Calculated properties

Ca2MnInO5 (P21); r2SCAN meta-GGA; paramagnetic Curie temperature θp -136 K
La2Mn2Si2N (C2/m); r2SCAN meta-GGA; paramagnetic Curie temperature θp -499 K
Fe8Ba6S15 (I4/m); r2SCAN meta-GGA; paramagnetic Curie temperature θp -176 K
FeK3O3 (C2/m); r2SCAN meta-GGA; paramagnetic Curie temperature θp -283 K
YMgCo (P-62m); r2SCAN meta-GGA; paramagnetic Curie temperature θp 68 K
Mn2GeO4 (Pbam); r2SCAN meta-GGA; paramagnetic Curie temperature θp -529 K; vs observed: Mn2GeO4 (α, olivine, Pnma): Curie-Weiss temperature = -162 K (powder, Curie-Weiss fit above 60 K, magnetic susceptibility)
Fe2Sr2BaN4 (Immm); r2SCAN meta-GGA; paramagnetic Curie temperature θp -1010 K
Al2ZnCr (I-4m2); r2SCAN meta-GGA (remark: With all its spins parallel, the crystal lies 39 meV per spin above this order in r2SCAN, which is far less than in the model. So its spins don't follow the model, and none of these values can be relied on); paramagnetic Curie temperature θp -396 K